HSE06 on r²SCAN+rVV10 geometries run on Al,W-codoped polar orthorhombic HfO₂ (Pca2₁) with 12.5% Al and 6.25% W on the cation sites, at zero stress, one Hf₂₆Al₄W₂O₆₄ SQS realization, spatially uniform switching, roles of polar and spacer layers exchanged finished: computed VBM–CBM gap (at the transition state) = 4.04 eV
HSE06 ΔSCF on r²SCAN+rVV10 geometries run on fluorinated monoclinic HfO2(-111), with 18.3 F per nm², As atom (bonded to 3 H, and to Hf of the surface) of intact adsorbed AsH3, coverage 0.76 per nm² (remark: not checked against measurements; the surface is metastable, as it has a lower form; a bond of the surface opens) finished: shift in As 3d5/2 core ionisation energy relative to arsenic attached to 3 H in AsH₃ gas = 0.31 eV